Computed values

ZrTi2AuO (P4/mmm) | r2SCAN | D(EF) with spin-orbit interaction: 0.41 per eV per atom
Pt6GaBi (P4/mmm) | r2SCAN | D(EF) with spin-orbit interaction: 0.52 per eV per atom
Ti3Ta (Pmm2) | r2SCAN | D(EF) with spin-orbit interaction: 1.15 per eV per atom | atomization energy per atom with SOC: 5.29 eV per atom
Ta5Ge3 (I4/mcm) | r2SCAN | D(EF) with spin-orbit interaction: 0.38 per eV per atom
Hf3Au4Al2 (C2/m) | r2SCAN | D(EF) with spin-orbit interaction: 0.53 per eV per atom
Sr2Ag3Sn4Ge (P-4m2) | r2SCAN | D(EF) with spin-orbit interaction: 0.36 per eV per atom
Sr2PdPt4In3 (P-4m2) | r2SCAN | D(EF) with spin-orbit interaction: 0.50 per eV per atom
CuHfTiS4 (Imma) | r2SCAN | D(EF) with spin-orbit interaction: 0.33 per eV per atom | atomization energy per atom with SOC: 5.20 eV per atom
Zr2Ir3Si5 (Ibam) | r2SCAN | D(EF) with spin-orbit interaction: 0.24 per eV per atom | atomization energy per atom with SOC: 6.25 eV per atom
YNiIr2B2 (Cmmm) | r2SCAN | D(EF) with spin-orbit interaction: 0.31 per eV per atom | atomization energy per atom with SOC: 6.32 eV per atom
LaMgPd4Sn2 (R-3m) | r2SCAN | D(EF) with spin-orbit interaction: 0.50 per eV per atom
PaSc3Tc3 (R3m) | r2SCAN | D(EF) with spin-orbit interaction: 0.86 per eV per atom
Ba2CuAu6Si (R-3m) | r2SCAN | D(EF) with spin-orbit interaction: 0.46 per eV per atom
Ni12Sn3Sb (P4/mmm) | r2SCAN | D(EF) with spin-orbit interaction: 0.27 per eV per atom
HfNi3Zn9 (C2/m) | r2SCAN | D(EF) with spin-orbit interaction: 0.35 per eV per atom | atomization energy per atom with SOC: 2.76 eV per atom
Nb6Mo5Ir (Immm) | r2SCAN | D(EF) with spin-orbit interaction: 0.53 per eV per atom